Calculated properties

RPBE on r2SCAN geometries run on Hf (P63/mmc), Ga on Hf's site at the I2 stacking fault on (0001) (remark: not checked against measurements) finished: segregation energy (on the site nearest the fault plane, negative if bound) = -0.265 eV
BEEF-vdW on rescaled rev-vdW-DF2 geometries run on iridium replacing one silicon atom in the outermost layer of the (0001) surface of Ti5Si3 terminated by silicon and titanium (remark: the same calculation in rev-vdW-DF2 missed its lab check on pure metals; reference state: run without spin, though it may be magnetic) finished: segregation energy (from the like site 5.1 Å deep, negative if this site is favored) = -0.34 eV